Simulation summary

## rutile GeO2 [P42/mnm], Mo on Ge's site, charge 0, spin 1, about D2h symmetry, nucleus: Mo with 6 O at 1.97 to 1.99 Å, part of the defect and with the most spin
r2SCAN on HSE06 geometries results
remark: not checked against measurements
quadrupole coupling constant e²qQ/h of ⁹⁵Mo: 9.68 MHz